Computed values

We ran r²SCAN with semicore states on a Zn atom (bonded to 4 O at 1.89 to 2.10 Å) in amorphous InGaZnO4 of low density (5.24 g/cm³) (defect-free, quenched sample 7) (remark: such values missed their lab check; a learned potential made the glass) and found that its quadrupole coupling C_Q of ⁶⁷Zn is 27.3 MHz.